DFT results

| Crystal | Space group | Case | Functional | Remark | Result | experimental value |
|---|---|---|---|---|---|---|
| In$_2$CuAu$_2$Pd | P3m1 | - | PBEsol | - | theoretical density 12.95 g cm⁻³; mean nearest-neighbor separation 2.691 Å; a-axis length 4.574 Å; unit cell dimension c 5.616 Å; mean Pd-site bond distance (CN = 11) 2.860 Å | - |
| NbCaBa$_2$Se$_6$ | C2/m | - | r2SCAN | - | theoretical density 5.010 g cm⁻³; mean nearest-neighbor separation 2.738 Å; a-axis length 12.97 Å; length of lattice vector b 6.892 Å; unit cell dimension c 8.012 Å; lattice angle β of the conventional cell 125.3 ° | - |
| VRuPd2 | P4/mmm | - | PBEsol | - | theoretical density 11.07 g cm⁻³; mean nearest-neighbor separation 2.637 Å; a-axis length 3.730 Å; unit cell dimension c 3.935 Å; mean Pd-site bond distance (CN = 12) 2.686 Å | - |
| FeScBa$_2$O$_6$ | P4/mmm | P4/mmm ordering, 67% unlike pairs | r2SCAN | - | theoretical density 5.985 g cm⁻³; mean nearest-neighbor separation 2.104 Å | - |
| WTe2 | P63/mmc | - | r2SCAN+rVV10 | - | theoretical density 9.191 g cm⁻³; mean nearest-neighbor separation 2.732 Å; a-axis length 3.541 Å; unit cell dimension c 29.22 Å; mean W-site bond distance (CN = 6) 2.732 Å | WTe2 (orthorhombic, Pmn21): density = 9.43 g/cm³ (298 K) |
| MnFe4Co2Pt | I4/mmm | - | PBEsol | - | theoretical density 10.34 g cm⁻³; mean nearest-neighbor separation 2.489 Å; a-axis length 5.753 Å; unit cell dimension c 5.736 Å; mean Pt-site bond distance (CN = 8) 2.489 Å | - |
| TaZr$_4$Ge$_3$ | I4/mcm | - | r2SCAN | - | theoretical density 8.382 g cm⁻³; mean nearest-neighbor separation 2.756 Å; a-axis length 10.62 Å; unit cell dimension c 5.364 Å; mean Ta-site bond distance (CN = 6) 2.701 Å | - |
| ScGaAl2O6 | P-3m1 | - | PBEsol | - | theoretical density 4.405 g cm⁻³; mean nearest-neighbor separation 1.903 Å; a-axis length 3.146 Å; unit cell dimension c 11.64 Å; mean Ga-site bond distance (CN = 6) 2.057 Å | - |
| TaBiO$_4$ | I4$_1$/amd | - | r2SCAN | - | theoretical density 7.962 g cm⁻³; mean nearest-neighbor separation 1.940 Å; a-axis length 7.456 Å; unit cell dimension c 6.812 Å; mean Ta-site bond distance (CN = 4) 1.855 Å | TaBiO4 (phase not stated): density = 9.149 g/cm³ (from XRD lattice parameters) |
| Sn$_3$Eu$_4$S$_2$Te$_5$ | Cm | - | PBEsol | - | theoretical density 6.614 g cm⁻³; mean nearest-neighbor separation 3.003 Å; a-axis length 19.16 Å; length of lattice vector b 4.353 Å; unit cell dimension c 10.81 Å; lattice angle β of the conventional cell 111.9 ° | - |
| C$_{10}$H$_6$I$_2$N$_2$O$_4$ | P-1 | - | HSE06+D3 | - | theoretical density 2.374 g cm⁻³; mean nearest-neighbor separation 1.238 Å; a-axis length 5.688 Å; length of lattice vector b 5.875 Å; unit cell dimension c 10.18 Å; d$_{avg}$ (I site to first-shell neighbours) 2.066 Å | - |
| Sc$_2$YAs$_3$ | I4/mmm | - | PBEsol | - | theoretical density 5.254 g cm⁻³; mean nearest-neighbor separation 2.715 Å; a-axis length 3.924 Å; unit cell dimension c 16.56 Å; mean As-site bond distance (CN = 6) 2.771 Å | - |
| GaLiC | P6$_3$/mmc | - | PBEsol | - | theoretical density 4.059 g cm⁻³; mean nearest-neighbor separation 2.193 Å; a-axis length 3.378 Å; unit cell dimension c 7.341 Å; mean Ga-site bond distance (CN = 3) 1.950 Å | - |
| La4BiAs2Te | Cmmm | - | r2SCAN | - | theoretical density 6.626 g cm⁻³; mean nearest-neighbor separation 3.191 Å | - |
| hcp Cu | - | - | r2SCAN | - | theoretical density 9.181 g cm⁻³; mean nearest-neighbor separation 2.533 Å; a-axis length 2.534 Å; unit cell dimension c 4.135 Å; minimum Cu–neighbor distance d$_{min}$ 2.533 Å | Cu (cubic, Fm-3m): density = 8.92 g/cm³ (293 K) |
| Pd$_3$AuY$_2$ | P4mm | - | PBEsol | - | theoretical density 10.15 g cm⁻³; mean nearest-neighbor separation 2.905 Å; a-axis length 3.571 Å; unit cell dimension c 8.898 Å; mean Pd-site bond distance (CN = 10) 2.929 Å | - |
| TeS | P63/mmc | - | PBEsol | - | theoretical density 6.028 g cm⁻³; mean nearest-neighbor separation 2.876 Å; a-axis length 3.544 Å; unit cell dimension c 8.086 Å; minimum Te–neighbor distance d$_{min}$ 2.876 Å | - |
| Ga$_2$Al$_3$P$_2$As$_3$ | Cm | - | PBEsol | - | theoretical density 3.865 g cm⁻³; mean nearest-neighbor separation 2.392 Å; a-axis length 13.10 Å; length of lattice vector b 3.954 Å; unit cell dimension c 9.671 Å; lattice angle β of the conventional cell 119.6 ° | - |
| Ta2WVTe8 | P3m1 | - | r2SCAN+rVV10 | - | theoretical density 8.334 g cm⁻³; mean nearest-neighbor separation 2.759 Å; a-axis length 3.636 Å; unit cell dimension c 28.15 Å; mean Te-site bond distance (CN = 3) 2.760 Å | - |
| LaNaO$_2$ | I4$_1$/amd | - | PBEsol | - | theoretical density 4.987 g cm⁻³; mean nearest-neighbor separation 2.417 Å; a-axis length 4.768 Å; unit cell dimension c 11.36 Å; mean La-site bond distance (CN = 6) 2.425 Å | a = 4.8, c = 11.29 Å (α-LiFeO2 type) |
| Ru5Mo3 | P4/mmm | - | r2SCAN | - | theoretical density 11.17 g cm⁻³; mean nearest-neighbor separation 2.593 Å; a-axis length 3.156 Å; unit cell dimension c 11.84 Å; mean Ru-site bond distance (CN = 8) 2.709 Å | - |
| ScAl$_3$O$_6$ | R-3 | - | r2SCAN | - | theoretical density 3.810 g cm⁻³; mean nearest-neighbor separation 1.871 Å; a-axis length 8.301 Å; unit cell dimension c 9.725 Å; mean Al-site bond distance (CN = 6) 1.976 Å | - |
| Al$_3$CuPt$_4$ | P2/m | - | r2SCAN | - | theoretical density 13.60 g cm⁻³; mean nearest-neighbor separation 2.604 Å; a-axis length 4.509 Å; length of lattice vector b 2.824 Å; unit cell dimension c 8.881 Å; lattice angle β of the conventional cell 93.32 ° | - |
| SnFe$_7$ | I4/mmm | - | PBEsol | - | theoretical density 8.790 g cm⁻³; mean nearest-neighbor separation 2.464 Å; a-axis length 4.022 Å; unit cell dimension c 11.90 Å; mean Sn-site bond distance (CN = 8) 2.581 Å | - |
| CuLi$_7$ | Cmmm | - | PBEsol | - | theoretical density 1.325 g cm⁻³; mean nearest-neighbor separation 2.715 Å; a-axis length 7.704 Å; length of lattice vector b 12.55 Å; unit cell dimension c 2.906 Å; mean Li-site bond distance (CN = 12) 2.953 Å | - |
| SnSb$_2$O$_6$ | P-31m | - | PBEsol | - | theoretical density 5.930 g cm⁻³; mean nearest-neighbor separation 2.066 Å; a-axis length 5.329 Å; unit cell dimension c 5.217 Å; mean Sn-site bond distance (CN = 6) 2.493 Å | - |
| Nb$_2$HfSi$_2$C$_5$ | P3m1 | - | r2SCAN | - | theoretical density 6.149 g cm⁻³; mean nearest-neighbor separation 1.977 Å; a-axis length 3.295 Å; unit cell dimension c 13.80 Å; mean Hf-site bond distance (CN = 4) 2.111 Å | - |
| Cd$_5$SnSe$_3$TeS$_2$ | Cm | - | PBEsol | - | theoretical density 6.778 g cm⁻³; mean nearest-neighbor separation 2.758 Å; a-axis length 13.23 Å; length of lattice vector b 4.025 Å; unit cell dimension c 11.27 Å; lattice angle β of the conventional cell 115.1 ° | - |
| Ga$_2$Co | Fddd | - | r2SCAN | - | theoretical density 7.843 g cm⁻³; mean nearest-neighbor separation 2.414 Å; a-axis length 4.718 Å; length of lattice vector b 8.795 Å; unit cell dimension c 16.20 Å; mean Ga-site bond distance (CN = 15) 2.906 Å | - |
| Cd$_2$Y | Cmcm | - | r2SCAN | - | theoretical density 7.237 g cm⁻³; mean nearest-neighbor separation 3.024 Å; a-axis length 4.552 Å; length of lattice vector b 12.84 Å; unit cell dimension c 4.926 Å; mean Cd-site bond distance (CN = 12) 3.239 Å | - |
| Ta2Ir | I4/mmm | - | r2SCAN | - | theoretical density 18.21 g cm⁻³; mean nearest-neighbor separation 2.786 Å; a-axis length 2.889 Å; unit cell dimension c 12.11 Å; mean Ir-site bond distance (CN = 12) 2.820 Å | - |
| NiO | R3m | - | r2SCAN | doubtful: two programs disagree under PBEsol | theoretical density 5.614 g cm⁻³; unit cell dimension c 24.67 Å | NiO (NaCl type, Fm-3m): density = 6793 kg/m³ |